First-principles data

## orthorhombic Mg₅ZnO₆ (Amm2), neutral V_Zn, 48-atom host supercell, chemical potentials taken from the elemental phases
PBEsol results
E_f: 4.9 eV

## lonsdaleite (C) (P63/mmc), neutral H interstitial, 72-atom cell, from the pure elements
r2SCAN+rVV10 results
remark: doubtful: it includes the strain energy of another functional's geometry
E_f: 5.2 eV

## trigonal InAlPAs (P3m1), neutral Al_P (next to 3 Al and 1 In), 36-atom host supercell, chemical potentials taken from the elemental phases
r2SCAN results
remark: doubtful
E_f: 3.7 eV

## CdZnSSe (P3m1), neutral Se vacancy (next to 4 Zn), 36-atom cell, from the pure elements
PBE results
E_f: 3.3 eV

## tetragonal KTaO₃ (P4/mmm), neutral V_Ta, in-plane strain: -1% biaxial, plane: (001), cell size: 30 atoms, μi = μi(pure element)
PBEsol results
remark: doubtful: it includes the strain energy of another functional's geometry
E_f: 18.4 eV

## orthorhombic HfTiO₄ (Pmn2₁), neutral Hf_Ti, 24-atom host supercell, chemical potentials taken from the elemental phases
PBE results
remark: doubtful
E_f: -1.1 eV

## monoclinic SiGe (Cm), neutral V_Ge (site 6 of 6), 36-atom cell, Ge-rich growth conditions
PBE results
remark: doubtful: it includes the strain energy of another functional's geometry
E_f: 2.4 eV

## trigonal Zn₄S₃Se (P3m1), neutral S_Se, 32-atom host supercell, chemical potentials taken from the elemental phases
LAK results
remark: doubtful: it includes the strain energy of another functional's geometry
E_f: -0.5 eV

## orthorhombic In₃AlP₄ (Pmm2), neutral Al_In (site 1 of 2), 32-atom host supercell, chemical potentials taken from the elemental phases
PBE results
E_f: -0.7 eV

## monoclinic MgPb₃I₈ (P2/m), neutral V_Pb (site 2 of 2), 24-atom host supercell, chemical potentials taken from the elemental phases
SevenNet-l3i5 (machine-learned potential) results
remark: doubtful: it includes the strain energy of another functional's geometry
E_f: 1.9 eV

## orthorhombic KLaTi₂O₆ (Amm2), neutral V_Ti, 40-atom host supercell, chemical potentials taken from the elemental phases
r2SCAN+D3(BJ)-ATM results
remark: doubtful: it includes the strain energy of another functional's geometry
E_f: 15.8 eV

## monoclinic Hf₃SSe₅ (Cm), neutral V_Hf (next to 1 S and 5 Se), 27-atom host supercell, chemical potentials taken from the elemental phases
PET-OMAD-S+D3(BJ) (machine-learned potential) results
E_f: 7.1 eV